Calculated properties

[r2SCAN+rVV10] adsorbate-free amorphous HfO₂, etch step CF3I(g) → CF3 (on 1 Hf and 1 O) + I (on 1 Hf) (CF3I breaking its C-I bond), simulation cell with a 1.19 nm² cross-section parallel to the surface (remark: one patch of a glass that a learned potential made): I-C distance at the transition state (a bond that the reaction breaks) = 2.97 Å, lower bound on the transition state's imaginary frequency = 220 cm-1